mTASK run on trigonal As1 Cl1 Se1 (space group P3m1, No. 156) finished: electron band mass = 0.37 m₀
DFT-r2SCAN run on orthorhombic Ag1 Al1 O2 (space group Pna2₁, No. 33), Cd substituting for Ag (Cd(Ag)), substituted fraction x = 1/8 finished: energy of substitution = -0.73 eV
r2SCAN+rVV10 run on monoclinic Cl1 Hf2 Pd2 Te7 (space group C2/m, No. 12), pair in the close arrangement finished: minimum distance between the two chlorine atoms = 3.386 Å
DFT-HSE06 run on (110) orthorhombic Al1 Ga2 Sr1 surface (space group Pnma, No. 62), 9.1 Å thick layer (remark: doubtful: it includes the strain energy of another functional's geometry) finished: surface energy per unit area = 0.91 J/m2
DFT-PBEsol run on antarcticite (CaH₁₂O₆Cl₂), neutral interstitial H (Hᵢ), 42-atom host supercell (remark: doubtful: the cell's symmetry or starting geometry may have kept it from a lower structure) finished: largest displacement magnitude among host-lattice atoms = 0.556 Å
DFT-r2SCAN run on orthorhombic Hf1 Nb2 Sb1 (space group Cmcm, No. 63) finished: unit-cell parameter a = 4.401 Å, b-axis length = 20.21 Å, c-axis lattice parameter = 3.608 Å
PET-OMat-S (machine-learned potential) run on triclinic Al5 Ti2 (space group P-1, No. 2), neutral missing Al atom (v(Al)) (site 1 of 3), 28-atom supercell, Al-rich conditions finished: defect formation energy = 1.45 eV
DFT-r2SCAN run on La2Ir4InGa3 (space group P-4m2), Ru substituting for Ir (site 1 of 3), 25% Ru finished: DOS within ~0.4 eV of E_F = 0.486 states/eV per atom
HSEsol run on Ba2InPbP (space group P21/m), (010) surface, 9.5 Å film finished: computed lowest direct band-gap energy E_dir = 0.292 eV
DFT-PBEsol run on cubic Co1 La3 Sn1 (space group Pm-3m, No. 221), Ir substituting for Co (Ir(Co)), substituted fraction x = 1/8 finished: DOS within ~0.4 eV of E_F = 0.764 states/eV per atom
vdW-DF-C09 run on Mg3ZnO4 (space group Imm2) (remark: doubtful: it includes the strain energy of another functional's geometry) finished: enthalpy of formation = -2.55 eV per atom
DFT-PBEsol run on ilmenite NiTiO₃ (space group R-3, No. 148), Si substituting for Ti (Si(Ti)), substituted fraction x = 1/8 (remark: not the ground state) finished: computed largest eigenvalue gap in the neighborhood of the Fermi level = 0.825 eV, computed HOMO-LUMO energy gap ΔE_HL = 0.825 eV
DFT-r2SCAN run on TaNb5In2 (space group I4/mmm) finished: DOS within ~0.4 eV of E_F = 0.606 states/eV per atom, isotropic shear modulus μ (Hill approximation) = 64.39 GPa, VRH Young's modulus = 169.4 GPa, mixing enthalpy with respect to P4/mmm Ta₃In and P4/mmm Nb₃In = -6.636 meV per atom, Poisson's ratio ν_H in the Hill approximation = 0.315, polycrystalline P-wave velocity = 4.974 km/s
DFT-HSE06 run on (10-10) trigonal Cd1 Pb2 Se3 surface (space group P-3m1, No. 164), 10.9 Å thick layer finished: nearest-neighbor distance averaged over all atoms = 2.805 Å, extent of the slab's atomic coordinates along the surface normal = 9.613 Å, shortest interatomic distance d_min = 2.663 Å
PET-OMat-S (machine-learned potential) run on triclinic As3 Ga2 In1 (space group P1, No. 1), Pb substituting for In (Pb(In)), substituted fraction x = 1/6 finished: energy of substitution = 1.03 eV
DFT-PBEsol run on (100) tetragonal Ca1 Ge2 Ni1 Si1 surface (space group I4mm, No. 107), 4.2 Å thick layer finished: surface energy per unit area = 1.01 J/m2
PET-OMat-S (machine-learned potential) run on Sr2YScAg2S2Se4 (space group C2/m) finished: bulk modulus = 50 GPa
DFT (LDA) run on (010) orthorhombic Al1 Au2 Pd3 surface (space group Cmmm, No. 65), 12.4 Å thick layer finished: DOS within ~0.2 eV of E_F = 0.285 states/eV per atom
r2SCAN+rVV10 run on orthorhombic Cd1 Ge1 In1 Se4 Tl1 (space group I222, No. 23) finished: electron band mass = 0.53 m₀
DFT-HSE06 run on orthorhombic K2 Li1 Sb1 (space group Cmcm, No. 63), neutral interstitial Li (Liᵢ), 32-atom host supercell (remark: doubtful: the moment doesn't fit the electron count, so bands are partly filled on this k-mesh) finished: computed largest eigenvalue gap in the neighborhood of the Fermi level = 1.184 eV, computed HOMO-LUMO energy gap ΔE_HL = 0.000 eV, net spin magnetic moment per cell = 0.750 μ_B, highest spin magnetic moment among all atomic sites = 0.067 μ_B
PBEsol+DMFT run on PdAuO2 (space group P63/mmc) finished: maximum PM-phase persistent d-shell moment = 0.660 μ_B, max. instantaneous d moment = 1.298 μ_B
DFT-r2SCAN run on cubic ordered Hf₀.₅Zr₀.₅Zn₂ (space group F-43m, No. 216), neutral Zn on the Zr site (Zn(Zr)), 24-atom host supercell finished: average outward relaxation of the first-neighbor shell around the defect = 0.002 Å, largest displacement magnitude among host-lattice atoms = 0.123 Å
optB86b-vdW run on tetragonal Pd4 Zn5 Zr1 (space group P4/mmm, No. 123), neutral missing Pd atom (v(Pd)) (next to 5 Pd, 8 Zn and 1 Zr), 40-atom simulation cell, with respect to the elemental phases (remark: doubtful: it includes the strain energy of another functional's geometry) finished: defect formation energy = 1.47 eV
r2SCAN-L run on hexagonal Al3 Co1 Mg2 (space group P6₃/mmc, No. 194) finished: DOS within ~0.4 eV of E_F = 0.512 states/eV per atom
PET-OMAD-S (machine-learned potential) run on tetragonal Mo1 Nb3 W2 (space group P4mm, No. 99), neutral Mo on the Nb site (Mo(Nb)) (next to 4 Mo and 4 W), 24-atom simulation cell, with respect to the elemental phases finished: defect formation energy = 0.13 eV
BEEF-vdW run on trigonal ordered Sn₀.₂₅Si₀.₇₅ (space group P3m1, No. 156) finished: DOS within ~0.4 eV of E_F = 0.092 states/eV per atom
PET-OMAD-S (machine-learned potential) run on monoclinic ordered Sc₂S₀.₅Te₂.₅ (space group C2/m, No. 12) finished: isotropic shear modulus μ (Hill approximation) = 27.64 GPa, VRH Young's modulus = 67.58 GPa, Poisson's ratio ν_H in the Hill approximation = 0.222, polycrystalline P-wave velocity = 3.793 km/s, transverse sound velocity v_t of the polycrystalline aggregate = 2.267 km/s, θ_D from elastic constants = 251.4 K
DFT-PBEsol run on (110) tetragonal In1 La3 Mg2 surface (space group P4/mmm, No. 123), 8.3 Å thick layer finished: DOS within ~0.2 eV of E_F = 1.248 states/eV per atom
HISS run on (100) tetragonal B1 Be4 surface (space group P4/nmm, No. 129), 8.3 Å thick layer finished: computed band gap = 0.00 eV
DFT-r2SCAN run on monoclinic Cr21 Nb2 V1 (space group C2/m, No. 12) finished: calculated density = 7.693 g/cm3, nearest-neighbor distance averaged over all atoms = 2.457 Å, unit-cell parameter a = 12.89 Å, b-axis length = 5.756 Å, c-axis lattice parameter = 8.154 Å, lattice parameter β (conventional cell) = 108.6 degrees
DFT-PBEsol run on (100) tetragonal Ir1 Rh2 Zn1 surface (space group I-4m2, No. 119), 3.8 Å thick layer finished: computed band gap = 0.00 eV
DFT-HSE06 run on orthorhombic ordered YSc₁.₅In₀.₅N₃ (space group Pmm2, No. 25), neutral missing Sc atom (v(Sc)) (site 3 of 3), 24-atom host supercell (remark: doubtful: the moment doesn't fit the electron count, so bands are partly filled on this k-mesh) finished: computed largest eigenvalue gap in the neighborhood of the Fermi level = 1.190 eV, computed HOMO-LUMO energy gap ΔE_HL = 0.000 eV, net spin magnetic moment per cell = 1.749 μ_B, highest spin magnetic moment among all atomic sites = 0.455 μ_B